## ordered Hf0.25Zr0.75O2 (#115), (100) in-plane biaxial strain of +0.75%
AM05 results
volume per atom: 11.2 Å³ per atom

## zinc titanium oxide (ZnTiO3) (#33), (001) in-plane biaxial strain of +3%
DFT-PBE results
lattice parameter along the a axis: 5.507 Å
cell parameter along the b axis: 5.240 Å
c-axis lattice parameter: 7.495 Å
crystal density: 4.951 g cm⁻³
avg. NN distance rNN: 1.904 Å
lattice strain perpendicular to the (001) planes: -2.322 %
measured: unstrained ZnTiO3 (R-3): density 5.16 g/cm³

## calcium strontium titanium oxide (CaSrTi2O6) (#99)
DFT-PBEsol results
calculated lowest direct band-gap energy E_dir: 2.409 eV

## barium copper vanadium oxide (Ba3CuVO6) (#15)
PBE+U results
lattice parameter along the a axis: 9.592 Å
cell parameter along the b axis: 10.29 Å
c-axis lattice parameter: 7.072 Å
conventional unit-cell parameter β: 94.50 degrees

## tin tungsten oxide (SnWO5) (#31), (010) in-plane biaxial strain of -4.5%
DFT-r2SCAN results
remark: doubtful
energy relative to the unstrained structure: 84.21 meV per atom

## Al2NAs (#156)
PBE+D3(BJ) results
remark: doubtful: it relaxed to a cell whose proportions differ from the given one's by over 8%
average DOS within approximately ±0.4 eV of the Fermi level: 0.333 states/eV per atom

## tin iron niobium oxide (Sn2FeNbO6) (#123)
DFT-PBE results
remark: not the ground state
total magnetic moment per atom: 0.37 Bohr magnetons per atom

## Zn7SSe6 (#44), uniaxial [100] strain of -1.2%
PET-OMAD-S (machine-learned potential) results
volume per atom: 21.8 Å³ per atom